DFT results

barium iridium rhodium phosphide BaIrRhP2 (I-4m2) by r²SCAN → heat of formation -1.05 eV/atom
scandium vanadium oxide Sc2VO5 (I-4), antimony-for-vanadium substitution (Sb_V) (4-fold site), 1 of 5 replaced by PBE0 (remark: doubtful) → calculated largest energy gap near the Fermi level 1.852 eV
BeZnSe2 (Pna21), Bi substituting for Se (site 1 of 2), 1 in 16 by HSE → unit-cell parameter a 6.580 Å, lattice parameter b 7.753 Å, c lattice constant 6.373 Å, average distance from the dopant site to its 4 nearest neighbors 2.565 Å, volumetric strain based on volume per atom 2.258 %
Cd2Zn3S4Se (Imm2) by r2SCAN+SOC (remark: doubtful: it includes the strain energy of another functional's geometry) → heat of formation -0.88 eV/atom
ZrCl (zirconium(I) chloride) (P-3m1), ultrathin sheet, 2 monolayers by rVV10 → electronic density of states near the Fermi level (within about 0.2 eV) 0.569 states/eV per atom
Cu4Zn2Sn2TeS5Se2 (P1), far pair by HSE → calculated largest energy gap near the Fermi level 1.174 eV, calculated gap between the highest occupied and lowest unoccupied levels 1.174 eV, energy of the pair relative to the two isolated defects -0.115 eV
intermetallic TiNb2Mo3 (P4/mmm) by HSE03 → electronic density of states near the Fermi level (within about 0.2 eV) 0.993 states/eV per atom
intermetallic Nb3Ru4Ga (R-3m) by PET-MAD-S 1.6 (machine-learned potential) → bulk modulus B 193 GPa
ordered Mg0.75Zn0.25O (Pm) by r²SCAN (remark: doubtful: it includes the strain energy of another functional's geometry) → heat of formation -2.60 eV/atom
intermetallic Ta5W (Cmmm) by r2SCAN+SOC → electronic density of states near the Fermi level (within about 0.4 eV) 1.088 states/eV per atom
cubic rhenium(VI) oxide (Pm-3m), selenium-for-oxygen substitution (Se_O), 1 of 24 replaced by HSE → electronic density of states near the Fermi level (within about 0.4 eV) 0.229 states/eV per atom
gallium aluminum phosphide Ga4Al3P7 (I-4m2), silicon-for-phosphorus substitution (Si_P) (site 3 of 4), dopant: Si, 7.14% by N12 → calculated largest energy gap near the Fermi level 1.392 eV, calculated gap between the highest occupied and lowest unoccupied levels 0.000 eV